Calculated properties

formula & space group & method & result \\
\hline
BiP5O14 & Pnma & r2SCAN shifted to the HSE06 gap + SOC & refractive index along the a axis at 589 nm 1.69; index of refraction along b at a wavelength of 589 nm 1.69; RI at 589 nm (along c) 1.70 \\
K3Ag2CeCl9 & P-3m1 & r2SCAN+rVV10 shifted to the HSE06 gap & refractive index for 589 nm light polarised normal to the c axis 1.24; RI at 589 nm (along c) 1.12 \\
AgCd2(BO3)2 & P-1 & r2SCAN shifted to the HSE06 gap & n(589 nm) at 24° from the b axis 2.08; RI at 589 nm (vibration direction 49° from a) 2.80; n(589 nm) at 33° from c 3.50 \\
orthorhombic Sr5Zr3F22 & #18 & r2SCAN shifted to the HSE06 gap & refractive index along the a axis at 589 nm 1.56; index of refraction along b at a wavelength of 589 nm 1.54; RI at 589 nm (along c) 1.53 \\
SrPaNbO6 & P-31c & r2SCAN shifted to the HSE06 gap & refractive index for 589 nm light polarised normal to the c axis 2.10; RI at 589 nm (along c) 1.89 \\
orthorhombic Gd3ONTe2 & #62 & r2SCAN shifted to the HSE06 gap & refractive index along the a axis at 589 nm 3.02; index of refraction along b at a wavelength of 589 nm 3.39; RI at 589 nm (along c) 2.93 \\
NaInSnF6 & P42nm & r2SCAN shifted to the HSE06 gap & refractive index for 589 nm light polarised normal to the c axis 1.63; RI at 589 nm (along c) 1.65 \\
orthorhombic Yb(OH)2Cl & #62 & r2SCAN+rVV10 shifted to the HSE06 gap & refractive index along the a axis at 589 nm 1.81; index of refraction along b at a wavelength of 589 nm 1.82; RI at 589 nm (along c) 1.78 \\
triclinic Li2Mo3S4 & #1 & r2SCAN shifted to the HSE06 gap & RI at 589 nm (vibration direction 55° from a) 3.82; RI at 589 nm (vibration direction 41° from a) 3.95; n(589 nm) at 25° from the b axis 3.96 \\
orthorhombic C11H8N2 & #43 & r2SCAN+rVV10 shifted to the HSE06 gap & refractive index along the a axis at 589 nm 1.85; index of refraction along b at a wavelength of 589 nm 1.56; RI at 589 nm (along c) 2.34 \\
C10H20O4 & P-1 & r2SCAN+rVV10 shifted to the HSE06 gap & n(589 nm) at 57° from the b axis 1.57; RI at 589 nm (vibration direction 41° from a) 1.58; n(589 nm) at 44° from c 1.59 \\
NaFeZr2F11 & C2/m & r2SCAN+U shifted to the HSE06 gap & RI at 589 nm (along c) 1.49; index of refraction along b at a wavelength of 589 nm 1.52; index of refraction for 589 nm light polarized perpendicular to the bc-plane 1.52 \\